activated complex through which H2O oxidatively adds to MoBr4 in the gas phase to yield MoH(OH)Br4, singlet path by ωB97X-D3(BJ) → interatomic distance R(O-H) of the cleaving bond 1.42 Å, Mayer bond order of the scissile oxygen–hydrogen bond 0.32, distance between the Mo and O atoms of the bond being made 2.04 Å, MBO of the forming Mo–O bond 0.74, distance between the Mo and H atoms of the bond being made 1.65 Å, MBO of the forming Mo–H bond 0.58
pre-reactive complex for the oxidative addition reaction Pt(CH3)2(CO) + CH3OH → PtH(CH3O)(CH3)2(CO) in the gas phase, singlet by ωB97X-D3(BJ) → O–H distance (bond broken in the reaction) 0.97 Å, MBO of the O–H bond that breaks in the reaction 0.95, Pt–O separation for the bond created by the reaction 2.25 Å, Mayer bond order of the new Pt–O bond made by the reaction 0.21, Pt–H separation for the bond created by the reaction 2.63 Å, Mayer bond order of the new Pt–H bond made by the reaction 0.00